Calculated properties

According to r²SCAN, zinc selenide (ZnSe) in No. 156 (on the lattice of ZnS) has a hole conductivity effective mass (directional harmonic mean) of 0.308 m₀. When unstrained ZnSe (F-43m) is measured, the hole mass is 0.6 m_e (density-of-states). At the PBE level, indium gallium phosphide (InGa4P5) in No. 44 (+1.5% uniaxial strain along [100]) shows a hole conductivity effective mass (directional harmonic mean) of 0.181 m₀, an energy difference ΔE with respect to the unstrained lattice of 1.631 meV per atom and a uniaxial normal stress (compression negative) of 1.783 GPa. At the SCAN level, Al3AsSb2 in No. 9 shows a hole conductivity effective mass (directional harmonic mean) of 0.213 m₀. According to GLLB-SC, MoSSe in P-6m2 (+3% biaxial strain in the (0001) plane, other dimensions held) has a hole conductivity effective mass (directional harmonic mean) of 0.718 m₀. At the PBEsol level, potassium lanthanum zirconium oxide (KLaZr2O6) in No. 38 shows a hole conductivity effective mass (directional harmonic mean) of 1.422 m₀. At the GFN1-xTB (tight binding) level, GeSi7C8 in No. 156 shows a hole conductivity effective mass (directional harmonic mean) of 1.042 m₀, a Hill-averaged shear modulus G_H of 131.3 GPa, a VRH Young's modulus of 323.1 GPa, an elastic modulus C11 of 389.4 GPa and an elastic modulus C12 of 121.8 GPa. At the LDA level, Bi2Te3 in R-3m (-1.5% biaxial strain in the (0001) plane) (remark: doubtful: the gap is so narrow that the bands may be inverted) shows a hole conductivity effective mass (directional harmonic mean) of 0.050 m₀. When unstrained Bi2Te3 (R-3m) is measured, the hole mass is 0.21 m_e (300 K). According to r²SCAN, magnesium zinc oxide (Mg2ZnO3) in No. 156 (-2.4% biaxial strain in the (0001) plane, other dimensions held) has a hole conductivity effective mass (directional harmonic mean) of 1.105 m₀, an energy difference ΔE with respect to the unstrained lattice of 14.80 meV per atom and an average in-plane stress (tensile positive) of -8.584 GPa. According to optB88-vdW, lanthanum cadmium sulfide (La2CdS4) in No. 227 has a hole conductivity effective mass (directional harmonic mean) of 0.709 m₀, a Hill-averaged shear modulus G_H of 17.68 GPa, a VRH Young's modulus of 47.94 GPa, an elastic modulus C11 of 73.79 GPa and an elastic modulus C12 of 46.00 GPa. At the PBE+D3(BJ) level, magnesium zinc oxide (Mg3Zn5O8) in No. 156 (+1% biaxial strain in the (11-20) plane) shows a hole conductivity effective mass (directional harmonic mean) of 0.843 m₀. According to PBE, GeSiO4 in C2 (+1.5% uniaxial strain along [100], other dimensions held) (remark: doubtful) has a hole conductivity effective mass (directional harmonic mean) of 4.563 m₀. At the LDA level, mercury zinc telluride (Hg2ZnTe3) in No. 5 (+1% uniaxial strain along [100]) (remark: doubtful) shows a hole conductivity effective mass (directional harmonic mean) of 0.481 m₀. According to PBEsol, Na6BiSbO8 in No. 3 (-4.5% biaxial strain in the (100) plane, other dimensions held) (remark: doubtful) has a hole conductivity effective mass (directional harmonic mean) of 4.118 m₀. According to PBEsol, yttrium scandium gallium oxide (YScGa2O6) in No. 14 has a hole conductivity effective mass (directional harmonic mean) of 1.141 m₀. According to PBEsol, gallium aluminum phosphide (GaAl2P3) in No. 156 (on the lattice of InAl2P3) has a hole conductivity effective mass (directional harmonic mean) of 0.255 m₀. According to PBE, Cd4SeTe3 in No. 8 (-1.2% biaxial strain in the (100) plane) has a hole conductivity effective mass (directional harmonic mean) of 0.152 m₀, an energy difference ΔE with respect to the unstrained lattice of 2.349 meV per atom and an average in-plane stress (tensile positive) of -0.851 GPa. According to LDA, SnSb2O6 in R3 has a hole conductivity effective mass (directional harmonic mean) of 2.344 m₀. At the LDA level, a two-dimensional (2D) nanosheet of Ga2SeS shows a hole conductivity effective mass (directional harmonic mean) of 2.698 m₀. At the PBE+D3 level, cesium silver lead bromide (CsAgPb2Br6) in No. 123 shows a hole conductivity effective mass (directional harmonic mean) of 0.342 m₀. At the PBE level, yttrium gallium aluminum arsenide (Y4GaAlAs6) in No. 156 shows a hole conductivity effective mass (directional harmonic mean) of 0.212 m₀. At the r²SCAN level, Zr2TiSiO8 in Cmmm (-2% uniaxial strain along [100]) shows a hole conductivity effective mass (directional harmonic mean) of 1.931 m₀, an energy difference ΔE with respect to the unstrained lattice of 5.302 meV per atom and a uniaxial normal stress (compression negative) of -7.796 GPa. According to PBEsol, Ge4SSe2Te in No. 6 (+1.5% uniaxial strain along [001]) (remark: doubtful) has a hole conductivity effective mass (directional harmonic mean) of 0.496 m₀. According to PBE, potassium tantalum niobium oxide (K2TaNbO6) in No. 38 (remark: doubtful) has a hole conductivity effective mass (directional harmonic mean) of 1.541 m₀. According to SCAN, LaScAl2O6 in I-42m (at 1.5 GPa) has a hole conductivity effective mass (directional harmonic mean) of 1.053 m₀.